Calculated properties

- the reaction Ru(acac)3(g) + 23/2 O3(g) → Ru(s) + 15 CO2(g) + 21/2 H2O(g), acac: acetylacetonate: rev-vdW-DF2 (remark: this method missed its lab check, putting depositions too far uphill) ΔE_el for the reaction -86.08 eV, reaction Gibbs energy at 200 °C with all gaseous species at partial pressures of 1 bar -94.47 eV, reaction Gibbs energy at 300 °C with all gaseous species at partial pressures of 1 bar -96.28 eV, reaction Gibbs energy at 400 °C with all gaseous species at partial pressures of 1 bar -98.05 eV
- the reaction 1/3 [CuCl]3(g) + 1/2 CH3CH2OH(g) → Cu(s) + 1/2 CH3CHO(g) + HCl(g): optB88-vdW//rev-vdW-DF2 (remark: this method missed its lab check, putting depositions too far uphill) ΔE_el for the reaction 0.25 eV, reaction Gibbs energy at 200 °C with all gaseous species at partial pressures of 1 bar -0.27 eV, reaction Gibbs energy at 300 °C with all gaseous species at partial pressures of 1 bar -0.35 eV, reaction Gibbs energy at 400 °C with all gaseous species at partial pressures of 1 bar -0.43 eV